Calculated properties

We ran r2SCAN+rVV10 on cubic Hf$_6$AgHg in #200 and found that its atomic volume is 20.5 Å³/atom.